Simulation summary

Task: estimate the rev-vdW-DF2 result for MoO2Cl2 on the Si-terminated (110) surface of Mo3Si precovered with 11.8 O/nm² (1.35 nm² cell) (remark: the surface itself rearranges; the layer rearranges into a higher form than its reference, and a lower one may exist; it may split as it lands; the layer has a lower arrangement that the search missed).
Answer: largest Mo-O bond length inside the adsorbate 2.11 Å